{"compound": "Pb3Sn3Se2Te4", "space_group": "C2/m", "method": "rVV10", "remark": "doubtful: it includes the strain energy of another functional's geometry", "ΔE_f [eV/atom]": -0.39}
{"compound": "InSbSTe2", "space_group": "C2/m", "method": "PET-MAD-S 1.6+D3(BJ) (machine-learned potential)", "ΔE_f [eV/atom]": -0.41}
{"compound": "rubidium niobium chloride Rb2NbCl6", "space_group": "Fm-3m", "method": "HSE06", "remark": "doubtful: it includes the strain energy of another functional's geometry", "ΔE_f [eV/atom]": -1.71, "experiment": "formation enthalpy -1619 kJ/mol, or -1.864 eV/atom"}
{"compound": "lithium lanthanum selenide LiLaSe2", "space_group": "P-3m1", "method": "LDA", "remark": "doubtful: it includes the strain energy of another functional's geometry", "ΔE_f [eV/atom]": -1.63}
{"compound": "gold indium sulfide AuInS2", "space_group": "P-4m2", "method": "PBEsol", "ΔE_f [eV/atom]": -0.28}
{"compound": "Ta4NbTiC3", "space_group": "P3m1", "method": "HSE06", "ΔE_f [eV/atom]": -0.76}
{"compound": "zirconium tin telluride ZrSn2Te6", "space_group": "P-31m", "method": "r2SCAN+rVV10", "remark": "doubtful: it relaxed to a cell whose proportions differ from the given one's by over 8%", "ΔE_f [eV/atom]": -0.38}
{"compound": "Zn4Sb2IBr", "space_group": "I-4", "method": "PBEsol", "ΔE_f [eV/atom]": -0.25}
{"compound": "hafnium molybdenum carbide HfMo2C3", "space_group": "P-3m1", "method": "PBEsol", "ΔE_f [eV/atom]": -0.31}
{"compound": "intermetallic HfNiAg", "space_group": "I4mm", "method": "r2SCAN", "ΔE_f [eV/atom]": -0.21}
{"compound": "lithium strontium arsenide LiSrAs", "space_group": "P4/nmm", "method": "PET-MAD-S 1.6 (machine-learned potential)", "ΔE_f [eV/atom]": -1.21}
{"compound": "Sn2Pt2S7Te", "space_group": "Cm", "method": "SCAN+rVV10", "remark": "doubtful: it includes the strain energy of another functional's geometry", "ΔE_f [eV/atom]": -0.52}
{"compound": "titanium silver antimonide TiAg2Sb", "space_group": "P4/mmm", "method": "r2SCAN+SOC", "ΔE_f [eV/atom]": -0.09}
{"compound": "intermetallic BaSrIn", "space_group": "F-43m", "method": "AM05", "ΔE_f [eV/atom]": -0.19}
{"compound": "SnVS3Se", "space_group": "P3m1", "method": "MACE-MPA-0 (machine-learned potential)", "remark": "doubtful: it includes the strain energy of another functional's geometry", "ΔE_f [eV/atom]": -0.36}
{"compound": "In2Al2AsBi3", "space_group": "P3m1", "method": "PBEsol", "ΔE_f [eV/atom]": 0.03}